Simulation summary

Compound; Symmetry; System; Functional; Remark; Result
monoclinic ordered Hf2Zr0.5Ti0.5N2; Pm; -; PW91; doubtful: it includes the strain energy of another functional's geometry; heat of formation -1.47 eV/atom
tetragonal titanium iridium oxide TiIrO4(100) surface; I-4m2; 5.8 Å film; vdW-DF2; -; γ_surf 0.96 J m-2